compound  system  functional  remark  result
the reaction SiO* → O* + Si* on Ru(10-11)  -  r²SCAN+rVV10//rev-vdW-DF2  the same calculation in rev-vdW-DF2 missed its lab check  activation barrier from the adsorbed reactant 0.51 eV; energy of the transition state relative to the gas-phase reactant -3.54 eV
*MoOCl2 → *MoCl2 + *O over Mo(321)  -  RPBE//rev-vdW-DF2  -  activation barrier from the adsorbed reactant 0.27 eV
CH2NH(a) → CHNH(a) + H(a) on the Si-terminated (110) face of Mo3Si  -  optB88-vdW//rev-vdW-DF2  the same calculation in rev-vdW-DF2 missed its lab check  activation barrier from the adsorbed reactant 0.86 eV; energy of the transition state relative to the gas-phase reactant -0.79 eV
the reaction AlH2(Me-amd)* → AlH2* + Me-amd* on Al/Co-terminated CoAl(110)  Me-amd: N,N'-dimethylacetamidinate  optB88-vdW//rev-vdW-DF2  the same calculation in rev-vdW-DF2 missed its lab check; the path may rise further; a much lower path may exist; only an estimate, as no saddle converged  activation barrier from the adsorbed reactant 1.25 eV; energy of the transition state relative to the gas-phase reactant -2.33 eV
BN(C(CH3)(NCH3))(CH3)* + H* formation from BHN(C(CH3)(NCH3))(CH3)* on a (111)-oriented Ni surface  -  rev-vdW-DF2  this method missed its lab check  activation barrier from the adsorbed reactant 0.08 eV
elementary step CCCC_ad → 2 C2_ad on Al-terminated RuAl(100)  -  optB88-vdW//rev-vdW-DF2  the same calculation in rev-vdW-DF2 missed its lab check  activation barrier from the adsorbed reactant 0.57 eV
MoO(OH)Cl2_ads → MoO2Cl2_ads + H_ads on silicon-terminated tetragonal MoSi2(112)  -  optB88-vdW//rev-vdW-DF2  the same calculation in rev-vdW-DF2 missed its lab check  activation barrier from the adsorbed reactant 1.32 eV
reaction Ta((CH3)3CN)(NH3)* → Ta((CH3)3CN)* + NH3* on N-terminated ε-TaN(10-11)  -  rev-vdW-DF2  this method missed its lab check; the barrier may be too low, as DFT didn't follow the whole path  activation barrier from the adsorbed reactant 0.69 eV